NdCrB₄ (Pbam) by r²SCAN → elastic tensor component C11 470 GPa, elastic tensor component C12 47.2 GPa, elastic tensor component C13 82.1 GPa, elastic tensor component C22 466 GPa, elastic tensor component C23 87.5 GPa, elastic tensor component C33 359 GPa
SrMgPtZn₂ (Imm2) by r²SCAN → 5d-projected electron count per Pt site in the occupied bands 9.5, centre of gravity of the occupied Pt 5d states with respect to the Fermi energy -3.16 eV, 3d-projected electron count per Zn site in the occupied bands 10, centre of gravity of the occupied Zn 3d states with respect to the Fermi energy -7.39 eV
MgHfPd₂ (Fm3̄m) by r²SCAN → density of states at the Fermi level with spin-orbit coupling 0.53 per eV per atom
Y₄GaSnO (Cmcm) by r²SCAN → local magnetic moment on Ga -0.04 μB
CaIrAlSi₂ (I4̄m2) by r²SCAN → 400–700 nm absorption cross section per volume of a sphere in water in the small-particle limit 15 μm²/μm³, 700–1350 nm absorption cross section per volume of a sphere in water in the small-particle limit 5.8 μm²/μm³
PbC₁₂N₄H₁₀Br₂ (P1̄) by r2SCAN+rVV10 → linear pressure coefficient of Eg -364 meV/GPa, calculated V(dE_g/dV) 2.83 eV, calculated V(∂Eg^dir/∂V) 3.37 eV, K 7.8 GPa
SrPuO₅ (C2/c) by r²SCAN → net magnetization 0.00 Bohr magnetons per atom
CrNiRhPt (Pmmm) by r²SCAN → absolute local spin moment on Cr including SOC 2.83 μB, absolute local spin moment on Ni including SOC 0.83 μB, absolute local spin moment on Rh including SOC 0.51 μB, absolute local spin moment on Pt including SOC 0.22 μB, net spin moment μS from a spin-orbit calculation 1.47 μB per formula unit
NbRhIrPt (Pmmm) by r²SCAN → elastic tensor component C11 462 GPa, elastic tensor component C12 219 GPa, elastic tensor component C13 215 GPa, elastic tensor component C22 462 GPa, elastic tensor component C23 210 GPa, elastic tensor component C33 459 GPa
Ca₃PuN₄ (P2/c) by r²SCAN → E_f -1.26 eV/atom
C8H4Cl2N2 (C2/c) by r2SCAN+rVV10 → Vzz at the N nucleus -9.83 ×10²¹ V/m², (Vxx − Vyy)/Vzz at the N site 0.30, magnitude of the N quadrupole coupling constant 4.86 MHz, highest NQR transition frequency for N 4.00 MHz, Vzz at the Cl nucleus 35.0 ×10²¹ V/m², (Vxx − Vyy)/Vzz at the Cl site 0.19
CrZrF6 (I4/mmm) by r2SCAN+U shifted to the HSE06 gap → ordinary index no at 589 nm (E ⊥ c) 1.44, refractive index for 589 nm light polarised parallel to the c-axis 1.46
Ag₂Te (P3̄m1) by r2SCAN+rVV10 → electron effective mass in the ab plane 0.039 m₀, electron mass parallel to the c-axis 0.24 m₀; vs measured: Ag2Te (β, Fm-3m): electron mass 0.11 m_e
HfTiCSe (P6̄m2) by r²SCAN → shortest Ti–C distance 2.22 Å, shortest Hf–C distance 2.27 Å, shortest Ti–Se distance 2.64 Å, shortest Hf–Se distance 2.75 Å
RbMgP (P4/nmm) by r2SCAN+rVV10 → electron effective mass in the ab plane 0.29 m₀, electron mass parallel to the c-axis 0.49 m₀
CaGa₂Al₄ (P4₂/mnm) by r²SCAN → elastic tensor component C11 117 GPa, elastic tensor component C12 35.0 GPa, elastic tensor component C13 47.7 GPa, elastic tensor component C33 143 GPa, elastic tensor component C44 36.2 GPa, elastic tensor component C66 45.5 GPa
MgPt₆Sb (P4/mmm) by r²SCAN → DOS at the Fermi level 0.51 per eV per atom
Ta₄Co₃ (P6/mmm) by r²SCAN → mean Ta Bader volume 15.6 Å^3, mean Co Bader volume 13.3 Å^3
BaYCuTe₃ (P2₁/m) by r2SCAN+rVV10 → electron effective mass along the b axis 0.25 m₀, effective mass of electrons at an angle of 2° to the crystallographic a axis 0.39 m₀, electron effective mass me* at 2° from the (001) normal 7.2 m₀
SrPtCuAl₅ (Imm2) by r²SCAN → elastic tensor component C11 160 GPa, elastic tensor component C12 60.6 GPa, elastic tensor component C13 36.8 GPa, elastic tensor component C22 175 GPa, elastic tensor component C23 52.6 GPa, elastic tensor component C33 157 GPa
Ba₂GaIrO₆ (Fm3̄m) by r²SCAN → calculated insulating-spin bandgap 1.00 eV
SrCuF₅ (C2/c) by r2SCAN shifted to the HSE06 gap → refractive index at 589 nm for light polarized along b 1.55, index of refraction for 589 nm light polarized perpendicular to the bc-plane 1.61, refractive index for 589 nm light polarised parallel to the c-axis 1.77
C₂₄H₄₆Cl₂P₂Pd (P1̄) by r2SCAN+rVV10 → shortest C–H distance 1.09 Å, shortest C–P distance 1.83 Å, shortest Pd–Cl distance 2.32 Å, shortest Pd–P distance 2.32 Å
HfPd2Zn (I4/mmm) by r²SCAN → mean Hf Bader volume 13.0 Å^3, mean Pd Bader volume 18.4 Å^3, mean Zn Bader volume 13.3 Å^3
Zr8Ni3Ag (P4/mmm) by r²SCAN → E_f -0.21 eV/atom
RbK₂PrV₂O₈ (P3̄m1) by HSE (remark: 4f levels left out) → calculated Eg (direct) 5.06 eV
BaAu₄Ge₂ (C2/m) by r²SCAN → mean Ba Bader volume 24.3 Å^3, mean Au Bader volume 24.2 Å^3, mean Ge Bader volume 18.6 Å^3
C₁₆H₂₀F₁₂O₄ (P1̄) by r2SCAN+rVV10 → 2p-projected electron count per C site in the occupied bands 2.5, barycentre of the filled part of the C 2p band referenced to the valence band edge Ev -4.75 eV, 1s-projected electron count per H site in the occupied bands 0.7, barycentre of the filled part of the H 1s band referenced to the valence band edge Ev -4.09 eV, 2p-projected electron count per O site in the occupied bands 4.5, barycentre of the filled part of the O 2p band referenced to the valence band edge Ev -3.11 eV
Y₂PdCu₃Al₄ (P4̄m2) by r²SCAN → colour parameter L* 79, CIE a* 9, CIELAB b* (+ yellow, − blue) 15, colour coordinate C* (CIELAB) 18
ScFe6Ga6 (Immm) by r²SCAN → 400–700 nm absorption cross section per volume of a sphere in water in the small-particle limit 15 μm²/μm³, 700–1350 nm absorption cross section per volume of a sphere in water in the small-particle limit 4.9 μm²/μm³
NbPdCu (P6̄m2) by r²SCAN → real part of the dielectric function at 633 nm 1.1, ε″(633 nm) 21
MoO₃ (Pnma) by r²SCAN → mean Mo Bader volume 9.1 Å^3, mean O Bader volume 14.9 Å^3